First-principles data

r²SCAN predicts that Lu$_{2}$FeAl$_{3}$ (12-32) (R-3m) has a surface energy per unit area of 1.62 J m⁻². r2SCAN+rVV10 predicts that Ca$_{6}$HfO$_{8}$ (111) (Fm-3m) has a surface energy per unit area of 1.76 J m⁻². r²SCAN gives the (10-10) surface of Ca7Ta12SiO38 (R3) (remark: may be polar) a surface energy per unit area of 0.88 J m⁻². r²SCAN predicts that SrPd$_{2}$Tl$_{2}$ (012) (Pnma) has a surface energy per unit area of 0.68 J m⁻². r²SCAN gives the (110) surface of Mg4Ag5Cd (P4/mmm) a surface energy per unit area of 0.91 J m⁻². r²SCAN gives the (1-10) surface of Pb24Ti7SiO40 (P1) (remark: perhaps lowered by a distortion) a surface energy per unit area of 0.54 J m⁻². r2SCAN+rVV10 predicts that LiCaSb (210) (F-43m) has a surface energy per unit area of 0.63 J m⁻². r²SCAN predicts that ordered Cd$_{0.125}$Zn$_{0.875}$Se (110) (F-43m) has a surface energy per unit area of 0.40 J m⁻².